Simulation summary

Compound  Space group  Case  Functional  Remark  Result
Zr(NMe2)4 adsorbed on bare Ta(110)  -  coverage 0.81 per nm², intact  r2SCAN+rVV10  -  length of the shortest adsorbate-to-surface C-Ta bond 2.78 angstrom; length of the shortest adsorbate-to-surface N-Ta bond 2.26 angstrom; largest Zr-N bond length change upon adsorption 0.165 angstrom; largest C-N bond length change upon adsorption 0.032 angstrom; largest C-H bond length change upon adsorption 0.020 angstrom
Mo((CH3)3CN)2(N(CH3)2)2 adsorbed on Mo(110) precovered with 3.4 C2H5 per nm²  -  1.75 nm² cell  rev-vdW-DF2  this method missed its lab check on clean surfaces; the layer rearranges into a higher form than its reference, and a lower one may exist  adsorption energy (negative values indicate binding) -2.28 eV; E_ads − E_ads(clean surface), positive if weaker 2.40 eV
gas-phase dissociative electron attachment e⁻ + VO(OiPr) → V(OiPr) + O⁻  -  -  ωB97M-V//ωB97X-D3(BJ)  not checked against measurements; unsure, as CCSD(T) disagrees  thermochemical threshold at 0 K 4.89 eV
orthorhombic TiSi₂  Fddd, orthorhombic  vacancy-mediated migration of Ni, on Si's site, paired with a vacancy of Si, axes a < b < c  optB86b-vdW on r2SCAN geometries  not checked against measurements; activation energies built on it missed their lab check  diffusion barrier along [11̄0] 0.76 eV; upper limit on the migration energy for diffusion in all three dimensions 0.81 eV; highest saddle-point energy for solute jumps, relative to the most stable solute–vacancy pair 0.61 eV
amorphous In-Ga oxide (In:Ga = 1:1)  -  In atom (bonded to 5 O; 3.61 Å from the defect) at an O vacancy holding one H (charge +1; as H on metal; the missing O was bonded to 1 In and 2 Ga; nearest metals Ga at 1.8 Å, Ga at 2.2 Å, In at 2.5 Å, Ga at 2.8 Å and In at 3.6 Å)  LAK on r2SCAN geometries  such values missed their lab check, which had only other elements; a learned potential made the glass  C_Q(¹¹⁵In) 162 MHz
gaseous Ga(SMe)3  -  name: tris(methanethiolato)gallium  ωB97M-V without VV10//ωB97X-D3(BJ)  not checked against measurements  mean static electronic polarizability volume α′ 19.8 Å3
the aqueous cleavage of the Sn-O bond of Sn(CH3)(OH)2-OSn(OH)2CH3 (a cluster model of a tin-oxo resist) by H3PO4  -  3 further explicit waters, etchant at 1 mol/L, a path on which the metal first binds the new group  ωB97M-V/SMD//B3LYP-D4  this method missed its lab check; includes the metal's uptake of water; the metal may hold too few waters; forms with a further bridge, which can be much lower, were left out  ΔG of the reactant complex vs. separated reactants (25 °C) -18.4 kJ/mol; Gibbs free energy at 25 °C of intermediate Int1 (after the metal binds a new ligand other than water, before bond cleavage) referenced to the infinitely separated reactants -22.6 kJ/mol; free energy of the second transition state (3 hydrogen transfers) with respect to the isolated reactants at 25 °C -13.6 kJ/mol; Gibbs energy of the 2nd intermediate with respect to the infinitely separated reactants at 25 °C (bond retained, new group other than water coordinated to the metal) -38.9 kJ/mol; Gibbs free energy change from the separated reactants to the product complex at 25 °C -31.1 kJ/mol
baddeleyite (ZrO₂)  -  As substitutional on Zr (As_Zr), charge -1  hybrid DFT (HSE06)  -  d(As–O) for the 7th nearest O atom 2.69 angstrom; k_stretch(As–O) for the 7th nearest O -0.9 eV/Å²
fluorinated rutile TiO2(110), with 5.2 terminal F and 5.2 bridging F per nm²  -  band of the Ti-F stretch of F bonded to Ti (mixed with the motion of the slab's own bonds; one mode per cell), 1.1 nm² cell  r2SCAN+rVV10  one of several forms of this termination  mean bond distance of the stretching bonds 1.754 angstrom; bond-parallel Cartesian force constant k∥ between the two bonded atoms 23.6 eV/Å²; contribution of the assigned motion to the band 77 %
In-Ga-Zn oxide (amorphous, 3:1:2 metal atomic ratio)  -  In atom (neighbours O at 2.05, 2.06, 2.19, 2.30 and 2.32 Å; nearest metal Zn at 2.94 Å), defect-free, quenched sample 1  HSE06 ΔSCF on r2SCAN geometries  not checked against measurements; a learned potential made the glass  In 3d core-level binding energy shift relative to the In average in the defect-free film 0.29 eV
aqueous half-reaction [Co(NO3)(H2O)5]²⁺ + e⁻ ⇌ [Co(NO3)(H2O)5]⁺  -  ligand, in any protonation state: nitrate  ωB97M-V/SMD//B3LYP-D4 with 12 explicit outer waters  the method's mean absolute error on like measurements is 0.19 V  E° vs SHE 1.82 V
gas-phase reaction cyclo[CH(CH3)CH2CH2CH2CH2] → cyclo[C(CH3)CH2CH2CH2CH] + H2  -  -  rev-vdW-DF2//PBE0-D3(BJ)  not checked against measurements  ΔrH(298 K) 91.0 kJ/mol
hexagonal Pd₂Si  P6̄2m, hexagonal  interstitial H (Hᵢ) diffusion, at the highest saddle for diffusion in three dimensions, H next to 2 Pd and 1 Si  DFT (r2SCAN)  -  nearest H–Pd separation 1.74 angstrom; nearest H–Si separation 1.77 angstrom; distance from H to the nearest ideal Pd lattice site 1.52 angstrom; jump length of H 1.71 angstrom
amorphous In-Zn-O with In:Zn = 1:3  -  Zn atom (bonded to 4 O; 3.67 Å from the defect) at interstitial H (charge +1; as a hydroxyl; nearest metals Zn at 2.1 Å, Zn at 2.4 Å, In at 2.6 Å, In at 2.7 Å and Zn at 2.7 Å)  HSE06 on r2SCAN geometries  such values missed their lab check; a learned potential made the glass; includes a lasting rearrangement of the glass  ⁶⁷Zn quadrupole coupling constant (C_Q) 8.1 MHz
4H-SiC  P6₃mc, hexagonal  carbon–silicon divacancy (V_C–V_Si), 4H polytype, charge 0, spin 1, on the hexagonal site of Si and the quasi-cubic site of C, about Cs symmetry, nucleus: Si with 4 C at 1.83 to 1.91 Å, 1.83 Å from the atom with the most spin, mean of 2 alike, the 3rd highest in isotropic coupling's size of 3 such  PBEsol on HSE06 geometries  the ground state is unsure; the isotropic part lacks core polarization  ²⁹Si Fermi contact term 5.88 MHz; ²⁹Si anisotropic hyperfine parameter b (with A∥ = a + 2b) -0.50 MHz
the reaction CH2CH* → C2H2* + H* on Al-terminated Al3Ti(110)  -  -  harmonic transition-state theory on rev-vdW-DF2  this method missed its lab check on barriers  log10 of the rate constant of the forward reaction in s⁻¹ at 200 °C 7.6; log10 of the rate constant of the forward reaction in s⁻¹ at 300 °C 8.6; log10 of the rate constant of the forward reaction in s⁻¹ at 400 °C 9.2; log10 of the reverse rate coefficient in s⁻¹ per surface site at 300 °C, for unit coverages of the reacting species 7.4